Calculated properties

At the rev-vdW-DF2 level, the band of the C-C stretch of CH2 bonded to C and Ru (mixed with the C-C stretch of CH3 bonded to C; one mode per cell) at the reacting site after the step Ru(dmbd)(CO)3 → Ru(dmbd)(CO)2* + CO* (dmbd = 2,3-dimethylbutadiene) on Al(111) with no preadsorbed species (slab model with a cell area of 1.1 nm²) (remark: not checked against measurements; the product may have lower forms) shows an infrared intensity (per cell, field normal to the surface) of 0.0 km/mol. According to optB88-vdW//rev-vdW-DF2, the reaction Rh(C2H4)(Cp)* → Rh(Cp)* + C2H4* on Rh(100) (remark: the same calculation in rev-vdW-DF2 missed its lab check; a bond is so stretched that an adsorbate may be little more than its pieces; a pose with a barely broken bond is lower; the barrier may be far too high, as the path may not begin at the reactant's lowest pose) has an activation barrier from the adsorbed reactant of 0.60 eV. According to PBE0-D3(BJ)//ωB97X-D3(BJ), the gas-phase dissociative electron attachment e⁻ + Ge(NH2)(dmamp) → Ge(NH2) + dmamp⁻ (dmamp: 1-dimethylamino-2-methyl-2-propoxo) (remark: not checked against measurements) has a thermochemical threshold energy at 0 K of 2.18 eV. According to HSE06 ΔSCF on r2SCAN geometries, a Zn atom (neighbours O at 1.99, 1.99, 1.99 and 2.07 Å; H at 1.78 Å; nearest metal Zn at 2.93 Å; 1.78 Å from the defect) at an O vacancy with one H 2.9 Å away (charge -1; as H on metal; the missing O was bonded to 1 In and 3 Zn; the metals nearest to the vacant site are Zn at 1.5 Å, Zn at 1.6 Å, Zn at 1.9 Å, In at 2.7 Å and In at 2.9 Å) in indium zinc oxide (amorphous, 1 In per 2 Zn) (remark: not checked against measurements; a learned potential made the glass; metals trap two of the electrons, and in HSE06 such forms are almost never as stable as charge +1; without the cell's charged background, about 0.2 eV higher per unit of positive charge) has a core-level Zn 2p binding-energy shift (relative to its element's mean in the defect-free film) of -0.16 eV. At the DD-r2SCAN level, Re_{Ga} in zincblende gallium(III) phosphide (most stable geometry for each charge state) (remark: not checked against measurements) shows a relaxation volume (charge 0) of -1.5 Å³, a slope of the formation energy with tensile biaxial strain in the (001) plane (charge 0) of 10 meV/% and a slope of the formation energy with tensile strain under uniaxial stress along [110] (charge 0) of 5 meV/%. At the hybrid DFT (HSE06) level, the Ti_{Hf}-Si_{Hf} associate in ferroelectric orthorhombic hafnium dioxide (charge -3, spin 3/2, about C1 symmetry, nucleus: O with 1 Si at 1.70 Å and 2 Hf at 2.09 to 2.23 Å, 3.18 Å from the atom with the most spin) (remark: a state with opposed spins is lower; the ground state is unsure; the electron may be partly the host's own) shows an isotropic ¹⁷O hyperfine coupling a of -15.2 MHz, an axial ¹⁷O hyperfine coupling b (A∥ = a + 2b) of -2.13 MHz, a net spin on the atom (in its Voronoi cell) of 0.045 electrons, a net s spin on the atom (in its PAW sphere) of 0.005 electrons and a net p spin on the atom (in its PAW sphere) of 0.030 electrons. According to hybrid DFT (HSE06), the V_{Be}-F_{O} associate in bromellite (beryllia) (most stable geometry for each charge state) (remark: not checked against measurements) has a transition level above the valence band top at a hydrostatic volume change of -1.5% (0/-1) of 1.822 eV, a transition level above the valence band top at a hydrostatic volume change of +1.5% (0/-1) of 1.791 eV, a transition level above the valence band top at -2% biaxial strain in the (001) plane (0/-1) of 1.868 eV, a transition level above the valence band top at +2% biaxial strain in the (001) plane (0/-1) of 1.652 eV, a transition level above the valence band top at -1% strain under uniaxial stress along [100] in the most favourable orientation (0/-1) of 1.838 eV and a transition level above the valence band top at +1% strain under uniaxial stress along [100] in the most favourable orientation (0/-1) of 1.785 eV. At the DFT (r2SCAN) level, the F_{i}-Si_{Ga} associate in IGZO (space group P2/m, monoclinic) (ordered cations, spin moment of 1 μB in the +1 charge state and 0 μB in the 0 charge state, with the 0 state in a metastable geometry) (remark: the same atoms are lower as another defect; one charge would lose its carrier to a band; such values missed their lab check) shows a relaxation energy (charge 0, from the geometry of charge +1) of 1.41 eV. According to HSE06 ΔSCF on r2SCAN+rVV10 geometries, an F atom (bonded to C; one of 6 alike) of intact adsorbed hexafluoroacetylacetone (enol) on bare In0.5Ga0.5As(110) (coverage 0.69 per nm²) (remark: its lab check passed, but had no case like this; the alloy is an ordered stand-in) has a core-level F 1s binding energy (from the vacuum level of the adsorbate-free surface, calibrated to one measured line) of 692.60 eV. According to r2SCAN with HSE06 band edges, Ru_{Ba} in rhombohedral barium titanium oxide has a zero phonon line (hole capture at charge +1) of 2.02 eV, a relaxation energy (hole capture at charge +1) of 0.95 eV, a mean phonon energy (hole capture at charge +1) of 54 meV, a lower bound on the Huang Rhys factor (hole capture at charge +1) of 17.8, a classical barrier to nonradiative capture (hole capture at charge +1) of 0.30 eV and an emission width at 300 K (hole capture at charge +1) of 0.60 eV. According to DFT (r2SCAN), an O atom (bonded to 1 In and 2 Ga; 3.48 Å from the defect) at an O vacancy holding one H (charge -1; as H on metal; the missing O was bonded to 2 In and 1 Ga; nearest metals Ga at 1.6 Å, In at 1.9 Å, In at 2.4 Å, In at 3.1 Å and Ga at 3.1 Å) in amorphous In-Ga oxide (In:Ga = 2:1) (remark: not checked against measurements; a learned potential made the glass; metals trap two of the electrons, and in HSE06 such forms are almost never as stable as charge +1; without the cell's charged background, about 0.2 eV higher per unit of positive charge; with the core hole its sign may differ) has an initial-state O 1s binding-energy shift (relative to its element's mean in the defect-free film) of 0.39 eV and an initial-state O 1s binding-energy shift (relative to the same atom without the defect) of -0.26 eV. At the r2SCAN on HSE06 geometries level, the V_{P}-C_{P} associate in ZB indium(III) phosphide (charge +1, spin 1/2, about Cs symmetry, nucleus: In with 3 P at 2.53 to 2.54 Å, with the most spin) (remark: this charge is never the stable one; the isotropic part lacks core polarization; in a test radical the isotropic part was over 25% off the all-electron value) shows an isotropic ¹¹⁵In hyperfine coupling a of 556 MHz and an axial ¹¹⁵In hyperfine coupling b (A∥ = a + 2b) of 75.9 MHz.